Formula	System	Method	Remark	Ti 2p3/2 binding energy (referenced to the Fermi level, calibrated to one measured line) [eV]
clean C54-TiSi$_2$(001) slab	surface Ti atom (bonded to H and 8 Si, and to C and Si of the adsorbate; level with the adsorbate-free surface's top heavy atom) beside reacted SiMe3(OMe) (split into C3H9Si (on Si and Ti) and CH3O (on Ti)), adsorbed at a surface density of 0.64 × 10¹⁴ per cm²	RPBE ΔSCF on r2SCAN+rVV10 geometries	its lab check passed, but had no case like this; the thin slab distorts; the surface is metastable, as it has a lower form; its calibration, in a metal, may not carry over; other products may be lower	453.84